DFT results

Within MS-PBEl, La2Ru2GeSi in P4mm (at 6 GPa) is found to have a D(E) averaged from about 0.2 eV below to about 0.2 eV above EF of 0.738 states/eV per atom.
Within HSE, Au2PdSn in R3m (on the lattice of Au2CuSn) is found to have a D(E) averaged from about 0.2 eV below to about 0.2 eV above EF of 0.312 states/eV per atom and a Fermi velocity averaged over the Fermi surface of 10.30 10⁵ m/s.
Within HSE, PtAl3 in P-3m1 (on the lattice of CuAl3) is found to have a D(E) averaged from about 0.2 eV below to about 0.2 eV above EF of 0.382 states/eV per atom and a Fermi velocity averaged over the Fermi surface of 7.625 10⁵ m/s.
hexagonal ZnAu₃ in P6₃/mmc, no. 194 was studied in PBEsol+SOC, where its D(E) averaged from about 0.2 eV below to about 0.2 eV above EF equals 0.307 states/eV per atom.